formula  symmetry  system  functional  remark  result
tetragonal Al<sub>2</sub>NiO<sub>4</sub>  I4<sub>1</sub>/amd, no. 141  W incorporated on the Ni sublattice (WNi), 1 in 4  PBEsol  doubtful  density of states within about 0.4 eV of the Fermi level 0.352 states/eV per atom; spin polarisation near the Fermi level -99.03 %; net spin moment of the cell 2 μB
cubic Ni<sub>7</sub>Si  Fm-3m, no. 225  Al incorporated on the Si sublattice (AlSi), 1 in 4  rVV10  doubtful: the average over energy may be far from the value at the Fermi level itself, and can even change the other way  spin polarisation near the Fermi level -39.20 %
hexagonal PtTe (10-10) surface  P6<sub>3</sub>/mmc, no. 194  11.0 Å film  PBEsol  -  surface energy 0.51 J/m²
hexagonal ordered SrAuP<sub>0.5</sub>As<sub>0.5</sub> (11-20) surface  P-6m2, no. 187  11.0 Å film  r²SCAN  -  ionization potential 3.81 eV
rhombohedral ordered LiCdP<sub>0.5</sub>Sb<sub>0.5</sub>  R3m, no. 160  neutral Cd self-interstitial (Cd<sub>i</sub>), 24-atom cell, from the pure elements  HSE06  doubtful: it includes the strain energy of another functional's geometry  defect formation energy 2.28 eV
hexagonal Ca<sub>2</sub>Ir<sub>3</sub>V  P6<sub>3</sub>/mmc, no. 194  Mo incorporated on the vanadium sublattice (Mo<sub>V</sub>), 1 in 6  r2SCAN+SOC  -  substitution energy 0.53 eV
tetragonal MnS<sub>4</sub>Y<sub>2</sub>  I4<sub>1</sub>/amd, no. 141  Zr incorporated on the Y sublattice (ZrY), 1 in 8  mBEEF  doubtful: the moment doesn't fit the electron count, so bands are partly filled on this k-mesh  calculated widest gap near the Fermi level 1.345 eV; calculated gap between filled and empty levels 0.000 eV
trigonal Ba<sub>3</sub>Cr<sub>2</sub>O<sub>9</sub>Zr  P-3m1, no. 164  neutral Ba monovacancy (VBa) (site 1 of 2), 30-atom cell  HISS  -  net spin moment of the cell 6 μB; largest spin moment on one atom 2.326 μB
hexagonal Ca<sub>3</sub>InNa<sub>3</sub>P<sub>4</sub>  P6<sub>3</sub>mc, no. 186  -  HSE06  -  calculated widest gap near the Fermi level 1.662 eV; calculated gap between filled and empty levels 1.662 eV
triclinic CsGeS<sub>5</sub>Ta (100) surface  P-1, no. 2  13.2 Å film  HSE06  -  ionization potential 5.87 eV
monoclinic ordered Ca<sub>3</sub>Sn<sub>0.25</sub>Si<sub>0.75</sub>O  Pm, no. 6  -  r²SCAN  -  mean distance from Si to its 12 nearest neighbours 3.346 Å; mean distance from Sn to its 12 nearest neighbours 3.376 Å
Pb5SnTe6  C2/m  -  PBEsol  -  bulk modulus 45 GPa